Formula, Case, Method, Remark, Energy of mixing from Cd2I3Cl and Cd2Br3Cl as such sheets [meV/atom]
ordered CdI0.75Br0.75Cl0.5, atomically thin sheet, PBE, doubtful: the cell and its end members may not have kept one structure, 0.641